amorphous Si50Te50 by r2SCAN with HSE06's shift (remark: a learned potential made the glass) → index of refraction at 1550 nm 3.179
amorphous germanium-tellurium-sulfur (26 at.% Ge, 49 at.% Te and 25 at.% S) by r2SCAN with HSE06's shift (remark: a learned potential made the glass) → index of refraction at 1550 nm 3.475
amorphous arsenic-tellurium-selenium (29 at.% As, 12 at.% Te and 59 at.% Se) by r2SCAN with HSE06's shift (remark: a learned potential made the glass) → index of refraction at 1550 nm 3.027
amorphous germanium-tellurium-selenium (33 at.% Ge, 20 at.% Te and 47 at.% Se) by r2SCAN with HSE06's shift (remark: a learned potential made the glass) → index of refraction at 1550 nm 2.860
amorphous arsenic-antimony-selenium (25 at.% As, 14 at.% Sb and 61 at.% Se) by r2SCAN with HSE06's shift (remark: a learned potential made the glass) → index of refraction at 1550 nm 2.916
amorphous germanium-antimony-selenium (10 at.% Ge, 11 at.% Sb and 79 at.% Se) by r2SCAN with HSE06's shift (remark: a learned potential made the glass) → index of refraction at 1550 nm 2.767
amorphous arsenic-antimony-selenium (9 at.% As, 49 at.% Sb and 42 at.% Se) by r2SCAN with HSE06's shift (remark: a learned potential made the glass) → index of refraction at 1550 nm 4.054
amorphous germanium-tellurium (45 at.% Ge and 55 at.% Te) by r2SCAN with HSE06's shift (remark: a learned potential made the glass) → index of refraction at 1550 nm 4.434
amorphous silicon-selenium-sulfur (36 at.% Si, 50 at.% Se and 14 at.% S) by r2SCAN with HSE06's shift (remark: a learned potential made the glass) → index of refraction at 1550 nm 2.112
amorphous germanium-tellurium-selenium (26 at.% Ge, 10 at.% Te and 64 at.% Se) by r2SCAN with HSE06's shift (remark: a learned potential made the glass) → index of refraction at 1550 nm 2.553
amorphous germanium-arsenic-antimony-selenium (26 at.% Ge, 5 at.% As, 13 at.% Sb and 56 at.% Se) by r2SCAN with HSE06's shift (remark: a learned potential made the glass) → index of refraction at 1550 nm 3.069
amorphous arsenic-tellurium-sulfur (17 at.% As, 45 at.% Te and 38 at.% S) by r2SCAN with HSE06's shift (remark: a learned potential made the glass) → index of refraction at 1550 nm 3.856
amorphous Si43Sb20Se31Te6 by r2SCAN with HSE06's shift (remark: a learned potential made the glass) → index of refraction at 1550 nm 3.376
amorphous Sb18Ge16As15Te51 by r2SCAN with HSE06's shift (remark: a learned potential made the glass) → index of refraction at 1550 nm 4.748
amorphous Ge16Te84 by r2SCAN with HSE06's shift (remark: a learned potential made the glass) → index of refraction at 1550 nm 4.451
amorphous gallium-germanium-tellurium (15 at.% Ga, 13 at.% Ge and 72 at.% Te) by r2SCAN with HSE06's shift (remark: a learned potential made the glass) → index of refraction at 1550 nm 4.136